ordered AlSe0.5S0.5 in P21/m, on the lattice of Ga2SeS
functional: rev-vdW-DF2
remark: doubtful
conduction-band effective mass: 0.42 m0